crystal	space group	method	result
Cs2MgGeBr6	Fm-3m	r2SCAN+rVV10 shifted to the HSE06 gap	static index of refraction (electronic only) 2.01; ε_∞ 4.05; RI at 589 nm 2.10; Abbe number V_d 14; direct absorption onset at α = 1 μm⁻¹ 3.57 eV; theoretical absorption threshold measured from the band-gap energy 0.45 eV
K₃O₆Rb₂Ru	C2/m	r2SCAN shifted to the HSE06 gap	static index of refraction (electronic only) 2.41; ε_∞ 5.81; RI at 589 nm 2.04; long-wavelength refractive-index anisotropy 0.471; birefringence (λ = 589 nm) 0.947; direct absorption onset at α = 1 μm⁻¹ 1.50 eV